Computed values

adsorbate-free W (110) facet, C atom (bonded to 2 H and C, and to 3 W of the surface; one of 2 alike) of intact adsorbed (2,4-dimethylpentadienyl)(ethylcyclopentadienyl)ruthenium, adsorbate coverage of 0.88 per nm²
functional: PBEsol ΔSCF on r2SCAN+rVV10 geometries
remark: not checked against measurements; partly dissociated, with a bond stretched by over 18%
core-level C 1s binding-energy shift (relative to C bonded to 2 H, C and Ru in gaseous Ru(EtCp)(dmpd), after adding the adsorbate-free surface's work function): 0.35 eV

amorphous indium-gallium oxide (2:1 In:Ga), O atom (bonded to 3 In at 2.08 to 2.19 Å), melt-quench model no. 8, without defects
functional: r2SCAN with semicore states
remark: such values missed their lab check; a learned potential made the glass
¹⁷O C_Q: 2.50 MHz

amorphous Si2N2O with 1.7 NH2, 3.4 OH and 3.4 NH per nm², Al atom (bonded to 2 C and Cl, and to O of the surface) of intact adsorbed AlMe2Cl, coverage 0.85 per nm²
functional: PBEsol ΔSCF on r2SCAN+rVV10 geometries
remark: not checked against measurements; one small patch, and a learned potential made the glass; the surface is metastable, as it has a lower form
ΔBE(Al 2p3/2) vs. Al bonded to 2 C and Cl in AlMe2Cl(g): -2.07 eV

HfSSe (Se/Hf/S, bottom to top) atop monolayer SnS₂, AbC CaB stacking, anion positions in capital letters, lowest plane first, strained to remove the lattice mismatch
functional: HSE06-D3(BJ) on r2SCAN+rVV10 geometries
remark: not checked against measurements
electrostatic potential step Δφ across the slab (vacuum above minus below): -26.2 mV

beta-Si₃N₄, P_Si–Mg_Si center, charge +1, spin 1, about C1 symmetry, nucleus: P with 4 N at 1.57 to 1.69 Å, part of the defect, 3.58 Å from the atom with the most spin
functional: DD-PBE0 on HSE06 geometries
Voronoi spin population of the atom: 0.001 electrons

the reaction CCCH2CH2CHO* + O* → CCCH2CH2CO* + OH* on Ir(100)
functional: rev-vdW-DF2
remark: not checked against measurements
ΔE_r (each adsorbed species calculated separately): -0.78 eV

TMS-functionalized amorphous SiO₂ with 2.1 O-TMS groups/nm² and 2.1 OH groups/nm², etch step (*O)3Si(OH) + HF(g) + HF(g) → (*O)3SiF + HF(g) + H2O(g) (HF replacing OH, with a second HF as the proton's relay), Si center with Si-O distances of 1.60, 1.61, 1.62 and 1.65 Å before reaction, 1.62 Å bond cleaved, 1.45 nm² simulation cell
functional: transition-state theory on rev-vdW-DF2//r2SCAN+rVV10
remark: r2SCAN+rVV10 missed its lab check on barriers; one patch of a glass that a learned potential made; one site of one small amorphous model
log₁₀ of the surface reaction rate constant k (s⁻¹) from the adsorbed state at 25 °C: -4.5
log₁₀ of the surface reaction rate constant k (s⁻¹) from the adsorbed state at 250 °C: 2.8
log₁₀ of the surface reaction rate constant k (s⁻¹) from the adsorbed state at 600 °C: 6.7

NiCl₂ surface with (10-14) orientation, ligand transfer Cl* + Ga(CH3)3 → CH3* + GaCl(CH3)2, which hands CH3 to a top Ni atom (originally bonded to 5 Cl), surface unit cell of 1.44 nm²
functional: r2SCAN+rVV10
remark: the saddle may be that of another motion
C-Ni separation at the saddle point (bond formed in the reaction): 1.97 angstrom
Ga-Cl separation at the saddle point (bond formed in the reaction): 2.28 angstrom
gallium-carbon distance in the transition-state geometry, for the bond that breaks: 3.95 angstrom
Cl-Ni distance at the transition state, a bond that the reaction breaks, shorter of two: 2.36 angstrom
Cl–Ni distance at the saddle point, longer of two bonds broken by the reaction: 3.48 angstrom
ω_imag at the TS, lower bound on its absolute value: 39 cm⁻¹